Relaxed structures from a DFT study of Ag on Si's site at the 90° Shockley partial in Si (Fd-3m)

They can include metastable forms and reference structures, such as a clean host or a free molecule. Learned potentials proposed many of the starting structures, and made any amorphous part.

The defect in the dipole's cell (AgSi575, charge -1), relaxed in r2SCAN:
576
Lattice="18.8602 -18.9094 0.0129 21.0645 18.9094 -0.0214 0 0 15.3992" pbc="T T T"
Si 19.642 -16.15 0.017
Si 21.829 -15.345 0.017
Si 15.067 -13.012 0.013
Si 21.742 -12.987 0.012
Si 17.289 -12.209 0.015
Si 23.926 -12.152 0.01
Si 10.547 -9.883 0.014
Si 17.264 -9.844 0.01
Si 23.908 -9.808 0.006
Si 19.491 -9.053 0.009
Si 19.526 -6.693 0.009
Si 8.262 -5.889 0.007
Si 15.071 -5.903 0.003
Si 21.755 -5.898 0.005
Si 28.357 -5.898 0.015
Si 34.831 -3.648 -0.005
Si 15.169 -3.536 0.002
Si 21.865 -3.541 0.004
Si 28.413 -3.547 0.021
Si 3.685 -2.758 0.017
Si 17.444 -2.761 0.002
Si 17.734 -0.411 0.01
Si 1.086 0.396 0.027
Si 20.256 2.744 0.004
Si 26.985 2.708 -0.009
Si 34.007 2.678 0.013
Si 7.34 2.793 -0.001
Si 13.74 2.894 0.014
Si 29.308 3.394 0.039
Si 22.505 3.541 0.004
Si 36.215 3.532 0.006
Si 15.951 3.601 0.004
Si 29.356 5.799 0.015
Si 16.016 5.936 0.005
Si 22.616 5.9 0.002
Si 31.601 6.62 -0.002
Si 18.226 6.707 0
Si 24.861 6.676 0.005
Si 24.893 9.042 0.001
Si 18.251 9.053 0.001
Si 13.856 9.822 0.021
Si 20.459 9.847 -0.005
Si 27.131 9.819 0.008
Si 20.427 12.202 -0.007
Si 27.107 12.196 -0.003
Si 16.034 12.93 -0.009
Si 22.635 12.994 -0.008
Si 22.542 15.353 -0.01
Si 18.12 16.13 -0.008
Si 30.637 -2.842 0.148
Si 3.351 -0.398 0.078
Si 7.629 0.429 0.069
Si 13.838 12.154 0.052
Si 13.342 0.611 0.26
Si 31.188 -0.632 0.825
Si 11.13 0.617 1.253
Si 33.398 -0.62 1.726
Si 11.721 -3.43 1.804
Si 10.575 2.87 1.757
Si 16.326 -16.152 1.94
Si 18.525 -15.348 1.944
Si 18.424 -12.991 1.937
Si 25.026 -12.955 1.92
Si 13.894 -12.266 1.937
Si 20.631 -12.197 1.935
Si 13.893 -9.873 1.928
Si 20.602 -9.841 1.931
Si 27.191 -9.811 1.903
Si 9.432 -9.051 1.94
Si 16.134 -9.069 1.937
Si 29.408 -9.085 1.921
Si 22.81 -9.038 1.932
Si 29.407 -6.764 1.925
Si 16.17 -6.692 1.939
Si 22.842 -6.687 1.929
Si 9.437 -6.645 1.928
Si 18.417 -5.91 1.935
Si 25.058 -5.901 1.922
Si 11.688 -5.831 1.867
Si 4.839 -3.536 1.945
Si 18.523 -3.547 1.938
Si 25.147 -3.549 1.924
Si 33.775 -2.918 1.942
Si 20.774 -2.753 1.927
Si 14.057 -2.706 1.906
Si 21.018 -0.398 1.925
Si 27.583 -0.418 1.892
Si 23.276 0.397 1.886
Si 37.719 0.398 1.909
Si 16.963 2.75 1.933
Si 23.603 2.744 1.927
Si 4.076 2.762 1.932
Si 32.727 3.365 1.93
Si 19.188 3.543 1.93
Si 25.893 3.507 1.933
Si 6.227 3.611 1.903
Si 12.709 3.732 1.918
Si 32.718 5.783 1.921
Si 19.296 5.898 1.926
Si 25.978 5.876 1.929
Si 12.733 6.04 1.926
Si 14.951 6.733 1.931
Si 21.52 6.697 1.925
Si 8.343 6.775 1.859
Si 28.267 9.019 1.933
Si 14.959 9.058 1.94
Si 21.557 9.056 1.923
Si 17.159 9.84 1.927
Si 23.782 9.846 1.922
Si 17.129 12.181 1.927
Si 23.759 12.21 1.92
Si 19.319 12.985 1.921
Si 25.983 13.006 1.922
Si 19.226 15.335 1.915
Si 21.408 16.142 1.915
Si 21.089 18.501 1.923
Si 31.606 -6.019 2.015
Si 27.365 -2.777 1.951
Si 7.062 -2.707 1.954
Si 14.522 -0.375 2.005
Si 4.481 0.414 1.999
Si 16.738 0.396 1.956
Si 30.371 2.634 2.029
Si 28.248 6.617 1.953
Si 31.595 -3.697 2.079
Si 6.793 -0.34 2.105
Si 29.774 0.339 2.367
Si 11.23 -0.342 3.46
Si 34.317 0.338 3.7
Si 9.466 3.686 3.693
Si 26.093 -9.064 3.836
Si 12.777 -9.039 3.845
Si 26.098 -6.736 3.847
Si 12.795 -6.638 3.823
Si 28.314 -6.034 3.849
Si 24.079 -2.756 3.847
Si 10.661 -2.651 3.752
Si 24.281 -0.4 3.83
Si 36.608 -0.419 3.795
Si 1.106 0.403 3.847
Si 26.503 0.368 3.793
Si 33.993 2.697 3.828
Si 13.681 2.783 3.825
Si 22.508 3.546 3.848
Si 36.214 3.528 3.835
Si 22.622 5.908 3.847
Si 9.449 6.011 3.762
Si 24.867 6.693 3.847
Si 11.642 6.776 3.848
Si 18.243 9.031 3.848
Si 24.908 9.066 3.846
Si 20.45 9.835 3.849
Si 27.151 9.858 3.849
Si 20.422 12.191 3.846
Si 27.149 12.25 3.842
Si 22.628 12.985 3.844
Si 22.53 15.341 3.839
Si 18.126 16.14 3.84
Si 19.649 -16.147 3.869
Si 21.834 -15.342 3.87
Si 15.067 -13.015 3.857
Si 21.736 -12.991 3.861
Si 17.29 -12.216 3.86
Si 23.927 -12.191 3.856
Si 10.548 -9.88 3.861
Si 17.266 -9.851 3.858
Si 23.894 -9.848 3.853
Si 19.491 -9.061 3.856
Si 19.526 -6.701 3.855
Si 15.056 -5.875 3.862
Si 21.75 -5.904 3.854
Si 8.325 -5.808 3.862
Si 28.332 -3.727 3.858
Si 34.84 -3.628 3.886
Si 15.129 -3.498 3.868
Si 21.853 -3.548 3.85
Si 8.313 -3.392 3.853
Si 3.664 -2.767 3.862
Si 17.422 -2.748 3.865
Si 3.338 -0.406 3.87
Si 17.702 -0.396 3.922
Si 13.426 0.425 3.899
Si 19.963 0.397 3.874
Si 20.26 2.747 3.855
Si 26.975 2.699 3.882
Si 7.293 2.894 3.856
Si 15.9 3.547 3.853
Si 29.351 5.818 3.912
Si 15.994 5.896 3.854
Si 31.606 6.624 3.853
Si 18.209 6.682 3.85
Si 11.641 9.097 3.853
Si 13.864 9.806 3.871
Si 13.854 12.127 3.9
Si 16.034 12.942 3.863
Si 30.471 -2.874 4.01
Si 29.317 3.42 3.974
Si 7.701 0.603 4.123
Si 29.884 -0.63 4.543
Si 9.905 0.608 5.123
Si 27.674 -0.614 5.546
Si 10.443 2.853 5.626
Si 11.712 -3.439 5.737
Si 33.442 -0.438 5.701
Si 37.715 0.394 5.719
Si 8.357 6.752 5.713
Si 16.302 -16.159 5.788
Si 18.509 -15.359 5.793
Si 18.414 -13 5.79
Si 25.023 -12.942 5.795
Si 13.94 -12.214 5.783
Si 20.623 -12.208 5.788
Si 20.591 -9.852 5.785
Si 13.917 -9.838 5.769
Si 27.197 -9.824 5.758
Si 9.43 -9.054 5.787
Si 16.152 -9.053 5.781
Si 22.798 -9.058 5.779
Si 29.403 -9.061 5.79
Si 9.436 -6.652 5.784
Si 16.184 -6.685 5.777
Si 22.822 -6.712 5.781
Si 29.402 -6.739 5.797
Si 31.613 -6.014 5.827
Si 18.429 -5.909 5.78
Si 25.032 -5.94 5.774
Si 11.683 -5.837 5.762
Si 4.824 -3.554 5.78
Si 18.534 -3.55 5.778
Si 25.091 -3.605 5.779
Si 27.302 -2.9 5.768
Si 20.783 -2.753 5.778
Si 33.715 -2.804 5.776
Si 7.032 -2.71 5.771
Si 14.019 -2.699 5.817
Si 21.039 -0.401 5.783
Si 4.317 0.407 5.824
Si 16.576 0.403 5.847
Si 23.268 0.407 5.764
Si 16.948 2.745 5.784
Si 4.079 2.772 5.784
Si 23.588 2.755 5.778
Si 19.182 3.537 5.778
Si 25.863 3.532 5.781
Si 32.859 3.498 5.784
Si 6.235 3.631 5.8
Si 12.655 3.587 5.753
Si 12.701 5.933 5.761
Si 19.293 5.895 5.776
Si 25.965 5.897 5.776
Si 32.784 5.872 5.773
Si 14.919 6.684 5.778
Si 21.52 6.689 5.774
Si 28.222 6.668 5.802
Si 14.946 9.019 5.789
Si 21.556 9.049 5.773
Si 28.256 9.05 5.781
Si 17.151 9.807 5.774
Si 23.781 9.837 5.773
Si 17.134 12.147 5.771
Si 23.754 12.201 5.769
Si 19.317 12.983 5.769
Si 25.977 12.99 5.769
Si 19.235 15.34 5.764
Si 21.418 16.146 5.766
Si 21.116 18.509 5.751
Si 31.59 -3.693 5.873
Si 6.526 -0.375 5.884
Si 14.256 -0.336 5.946
Si 30.634 2.67 5.875
Si 31.26 0.362 6.118
Si 9.813 -0.374 7.309
Si 26.708 0.339 7.532
Si 10.411 -2.684 7.595
Si 24.408 -0.4 7.627
Si 34.509 0.355 7.615
Si 9.463 3.68 7.586
Si 9.441 6.004 7.641
Si 19.64 -16.151 7.721
Si 21.828 -15.348 7.72
Si 15.07 -13.005 7.715
Si 21.739 -12.99 7.714
Si 17.292 -12.207 7.717
Si 23.924 -12.158 7.712
Si 10.55 -9.875 7.714
Si 17.265 -9.841 7.712
Si 23.903 -9.816 7.707
Si 12.785 -9.06 7.696
Si 19.491 -9.053 7.711
Si 26.11 -9.032 7.684
Si 12.817 -6.674 7.674
Si 19.525 -6.693 7.711
Si 26.135 -6.692 7.699
Si 8.263 -5.889 7.709
Si 15.072 -5.901 7.704
Si 21.753 -5.9 7.709
Si 28.348 -5.925 7.719
Si 28.395 -3.582 7.727
Si 34.83 -3.637 7.672
Si 8.189 -3.514 7.698
Si 15.171 -3.534 7.703
Si 21.859 -3.541 7.709
Si 3.686 -2.758 7.721
Si 17.445 -2.76 7.705
Si 24.092 -2.748 7.703
Si 17.731 -0.41 7.711
Si 36.723 -0.415 7.666
Si 1.083 0.395 7.74
Si 19.967 0.395 7.695
Si 20.254 2.744 7.704
Si 27.012 2.694 7.661
Si 34.013 2.693 7.714
Si 7.339 2.793 7.701
Si 13.739 2.894 7.715
Si 29.328 3.431 7.727
Si 22.503 3.542 7.706
Si 36.221 3.539 7.705
Si 15.949 3.602 7.706
Si 29.355 5.825 7.706
Si 16.015 5.936 7.708
Si 22.615 5.901 7.702
Si 31.606 6.632 7.696
Si 11.644 6.749 7.683
Si 18.226 6.706 7.702
Si 24.859 6.679 7.705
Si 24.893 9.044 7.702
Si 11.644 9.074 7.692
Si 18.252 9.051 7.704
Si 13.86 9.808 7.71
Si 20.459 9.848 7.698
Si 27.131 9.822 7.713
Si 13.846 12.133 7.731
Si 20.428 12.203 7.696
Si 27.107 12.199 7.7
Si 16.033 12.936 7.681
Si 22.636 12.995 7.696
Si 22.543 15.354 7.695
Si 18.121 16.131 7.681
Si 30.617 -2.877 7.83
Si 3.35 -0.399 7.786
Si 7.629 0.428 7.771
Si 13.342 0.611 7.962
Si 31.126 -0.62 8.268
Si 11.13 0.617 8.955
Si 33.304 -0.618 9.362
Si 11.721 -3.43 9.505
Si 10.575 2.869 9.459
Si 16.317 -16.154 9.646
Si 18.519 -15.35 9.646
Si 18.422 -12.992 9.64
Si 25.027 -12.953 9.623
Si 13.89 -12.268 9.637
Si 20.63 -12.197 9.637
Si 13.892 -9.874 9.629
Si 20.603 -9.841 9.633
Si 27.192 -9.808 9.607
Si 9.432 -9.054 9.642
Si 16.132 -9.069 9.639
Si 29.405 -9.073 9.63
Si 22.812 -9.035 9.634
Si 16.17 -6.692 9.64
Si 22.847 -6.685 9.633
Si 29.406 -6.748 9.64
Si 9.438 -6.647 9.629
Si 18.418 -5.91 9.637
Si 25.062 -5.895 9.625
Si 11.688 -5.831 9.568
Si 4.839 -3.537 9.649
Si 18.525 -3.546 9.641
Si 25.161 -3.545 9.629
Si 33.769 -2.902 9.606
Si 20.777 -2.752 9.633
Si 14.058 -2.706 9.607
Si 21.039 -0.399 9.613
Si 27.562 -0.407 9.554
Si 23.305 0.391 9.568
Si 37.689 0.393 9.629
Si 23.616 2.738 9.616
Si 4.077 2.763 9.634
Si 16.964 2.751 9.635
Si 32.713 3.361 9.624
Si 19.19 3.542 9.632
Si 25.908 3.49 9.614
Si 6.227 3.613 9.605
Si 12.709 3.732 9.62
Si 32.713 5.779 9.618
Si 19.297 5.897 9.627
Si 25.984 5.864 9.617
Si 12.733 6.04 9.629
Si 14.95 6.737 9.633
Si 21.521 6.695 9.627
Si 8.343 6.777 9.562
Si 28.269 9.013 9.635
Si 14.957 9.064 9.642
Si 21.557 9.055 9.625
Si 17.157 9.844 9.626
Si 23.783 9.844 9.625
Si 17.123 12.187 9.623
Si 23.759 12.209 9.623
Si 19.314 12.988 9.62
Si 25.983 13.005 9.626
Si 19.216 15.339 9.614
Si 21.4 16.143 9.617
Si 21.07 18.501 9.634
Si 31.618 -6.046 9.686
Si 31.618 -3.737 9.745
Si 27.375 -2.759 9.65
Si 7.061 -2.708 9.656
Si 14.525 -0.376 9.707
Si 4.482 0.415 9.703
Si 16.741 0.397 9.659
Si 30.365 2.607 9.691
Si 28.252 6.61 9.656
Si 6.794 -0.34 9.807
Si 29.758 0.301 9.848
Si 11.231 -0.344 11.161
Si 34.192 0.303 11.406
Si 9.467 3.688 11.394
Si 12.774 -9.046 11.546
Si 26.113 -9.026 11.538
Si 26.14 -6.686 11.549
Si 12.794 -6.643 11.524
Si 10.661 -2.652 11.452
Si 24.307 -0.396 11.52
Si 36.53 -0.425 11.499
Si 1.101 0.404 11.548
Si 26.535 0.363 11.513
Si 33.963 2.676 11.53
Si 13.682 2.782 11.525
Si 22.52 3.537 11.543
Si 36.19 3.513 11.537
Si 22.628 5.901 11.545
Si 9.451 6.013 11.463
Si 18.209 6.685 11.55
Si 24.875 6.68 11.541
Si 11.642 6.781 11.549
Si 18.24 9.035 11.547
Si 24.911 9.055 11.543
Si 20.448 9.836 11.549
Si 20.417 12.192 11.545
Si 27.15 12.244 11.545
Si 22.624 12.984 11.544
Si 22.523 15.341 11.54
Si 18.11 16.143 11.537
Si 19.649 -16.144 11.57
Si 21.835 -15.336 11.57
Si 15.055 -13.028 11.558
Si 21.742 -12.982 11.562
Si 17.281 -12.223 11.562
Si 23.935 -12.175 11.556
Si 10.547 -9.892 11.562
Si 17.263 -9.856 11.558
Si 23.912 -9.825 11.554
Si 19.489 -9.062 11.558
Si 19.529 -6.702 11.556
Si 15.055 -5.877 11.563
Si 21.755 -5.9 11.556
Si 28.353 -5.923 11.557
Si 8.325 -5.811 11.562
Si 28.449 -3.583 11.565
Si 34.822 -3.616 11.571
Si 15.129 -3.499 11.568
Si 21.867 -3.546 11.553
Si 8.314 -3.394 11.553
Si 3.659 -2.767 11.563
Si 30.644 -2.794 11.643
Si 17.423 -2.748 11.565
Si 24.095 -2.747 11.551
Si 3.334 -0.406 11.57
Si 17.717 -0.397 11.62
Si 13.427 0.424 11.599
Si 19.985 0.393 11.571
Si 20.269 2.745 11.552
Si 26.978 2.69 11.567
Si 7.295 2.895 11.556
Si 15.9 3.55 11.555
Si 29.357 5.775 11.607
Si 15.993 5.902 11.556
Si 31.6 6.609 11.553
Si 11.64 9.102 11.556
Si 13.861 9.818 11.574
Si 27.153 9.849 11.552
Si 13.846 12.14 11.602
Si 16.026 12.952 11.556
Si 29.319 3.36 11.661
Si 7.705 0.605 11.822
Ag 29.955 -0.478 12.155
Si 9.907 0.608 12.823
Si 27.727 -0.428 13.35
Si 10.444 2.853 13.326
Si 11.711 -3.441 13.437
Si 33.334 -0.482 13.444
Si 37.686 0.386 13.406
Si 8.359 6.761 13.411
Si 21.097 18.509 13.443
Si 16.293 -16.163 13.486
Si 18.503 -15.36 13.491
Si 18.415 -12.999 13.488
Si 25.027 -12.937 13.494
Si 13.922 -12.236 13.483
Si 20.625 -12.202 13.487
Si 13.908 -9.854 13.469
Si 20.599 -9.844 13.484
Si 27.202 -9.813 13.456
Si 9.43 -9.061 13.486
Si 16.145 -9.061 13.48
Si 22.809 -9.039 13.477
Si 29.403 -9.041 13.486
Si 9.436 -6.657 13.483
Si 16.181 -6.691 13.476
Si 22.846 -6.688 13.479
Si 29.408 -6.714 13.492
Si 31.617 -5.992 13.541
Si 18.426 -5.911 13.479
Si 25.06 -5.893 13.472
Si 11.682 -5.84 13.461
Si 4.822 -3.555 13.478
Si 18.536 -3.552 13.477
Si 25.167 -3.548 13.473
Si 20.787 -2.753 13.476
Si 33.732 -2.82 13.497
Si 7.03 -2.711 13.469
Si 14.018 -2.7 13.516
Si 27.376 -2.75 13.471
Si 21.058 -0.402 13.486
Si 4.321 0.409 13.519
Si 16.583 0.403 13.543
Si 23.295 0.4 13.467
Si 16.952 2.745 13.481
Si 23.595 2.75 13.477
Si 4.081 2.775 13.481
Si 32.822 3.445 13.491
Si 19.186 3.535 13.474
Si 25.87 3.523 13.475
Si 6.236 3.636 13.499
Si 12.656 3.587 13.452
Si 32.763 5.834 13.475
Si 12.702 5.933 13.459
Si 19.295 5.894 13.474
Si 25.969 5.886 13.477
Si 28.231 6.641 13.498
Si 14.917 6.694 13.481
Si 21.523 6.686 13.471
Si 14.94 9.032 13.494
Si 21.557 9.046 13.47
Si 28.26 9.03 13.481
Si 17.148 9.813 13.472
Si 23.783 9.832 13.469
Si 17.126 12.154 13.468
Si 23.754 12.197 13.466
Si 19.31 12.985 13.468
Si 25.976 12.989 13.467
Si 19.22 15.342 13.463
Si 21.407 16.146 13.465
Si 31.597 -3.669 13.564
Si 6.528 -0.375 13.58
Si 14.261 -0.337 13.644
Si 30.591 2.569 13.583
Si 31.15 0.25 14.075
Si 9.812 -0.375 15.007
Si 10.41 -2.684 15.293
Si 34.493 0.343 15.303
Si 26.677 0.366 15.291
Si 9.463 3.681 15.284
Si 9.442 6.005 15.337
Si 12.782 -9.065 15.395
Si 26.115 -9.019 15.381
Si 12.815 -6.677 15.372
Si 26.145 -6.676 15.395
Si 8.188 -3.514 15.396
Si 24.101 -2.745 15.392
Si 24.395 -0.397 15.371
Si 36.716 -0.419 15.365
Si 19.971 0.395 15.392
Si 11.645 6.75 15.377
Si 11.645 9.074 15.382
